DFT results

Zr₃Sn₂ (space group P4/mbm, no. 127) / DFT-r2SCAN / N(EF) with SOC 0.79 per eV per atom
Mg₃Pd₂AuGa₃ (space group P6̄2m, no. 189) / DFT-r2SCAN / N(EF) with SOC 0.29 per eV per atom
Y₃Rh₇Pt₂ (space group R3̄m, no. 166) / DFT-r2SCAN / N(EF) with SOC 0.69 per eV per atom / atomisation energy per atom including spin-orbit effects 5.64 eV/atom
U₂OsAl₃ (space group P6₃/mmc, no. 194) / DFT-r2SCAN / N(EF) with SOC 0.71 per eV per atom
Ta₄ZnSi (space group P4/mcc, no. 124) / DFT-r2SCAN / N(EF) with SOC 0.62 per eV per atom / atomisation energy per atom including spin-orbit effects 6.38 eV/atom
Sr₂Pt₃Sn (space group R3̄m, no. 166) / DFT-r2SCAN / N(EF) with SOC 0.56 per eV per atom
AuVTe₄ (space group P2₁/c, no. 14) / r2SCAN+rVV10 / N(EF) with SOC 0.36 per eV per atom
BaSn₄Sb₂ (space group R3̄m, no. 166) / r2SCAN+rVV10 / N(EF) with SOC 0.35 per eV per atom
AgAu₅Zn₆ (space group Cmmm, no. 65) / DFT-r2SCAN / N(EF) with SOC 0.23 per eV per atom
Ta₅Nb₄Pd (space group P4/mmm, no. 123) / DFT-r2SCAN / N(EF) with SOC 1.04 per eV per atom
Nb₄AlC₂Sb (space group P6̄m2, no. 187) / DFT-r2SCAN / N(EF) with SOC 0.30 per eV per atom
Ni₇Sn (space group Fm3̄m, no. 225) / DFT-r2SCAN / N(EF) with SOC 0.81 per eV per atom
Tl2Cr2SiTe6 (space group C2/m) / r2SCAN+rVV10 / N(EF) with SOC 0.21 per eV per atom
ordered BaRh₂Sb₁.₅As₀.₅ (space group P4̄m2, no. 115) / DFT-r2SCAN / N(EF) with SOC 0.53 per eV per atom
Pt₁₂InSn₃ (space group P4/mmm, no. 123) / DFT-r2SCAN / N(EF) with SOC 0.46 per eV per atom
Ba5RhAu2O (space group Cmc21) / DFT-r2SCAN / N(EF) with SOC 0.55 per eV per atom
La₅Al₂Sn (space group I4/mcm, no. 140) / DFT-r2SCAN / N(EF) with SOC 0.76 per eV per atom
MnPdAu₂ (space group P4/mmm, no. 123) / DFT-r2SCAN / N(EF) with SOC 0.28 per eV per atom
Y₂IrAuIn₄ (space group Amm2, no. 38) / DFT-r2SCAN / N(EF) with SOC 0.37 per eV per atom
HfPdPt (space group P3̄m1, no. 164) / DFT-r2SCAN / N(EF) with SOC 0.50 per eV per atom
Sr2Pd6AsTe (space group Pmmn) / DFT-r2SCAN / N(EF) with SOC 0.35 per eV per atom
ScPd₄Au₃ (space group I4/mmm, no. 139) / DFT-r2SCAN / N(EF) with SOC 0.26 per eV per atom
Ba₃InBi (space group C2/m, no. 12) / r2SCAN+rVV10 / N(EF) with SOC 0.83 per eV per atom
ZrTaB₄ (space group P6/mmm, no. 191) / DFT-r2SCAN / N(EF) with SOC 0.21 per eV per atom / atomisation energy per atom including spin-orbit effects 7.20 eV/atom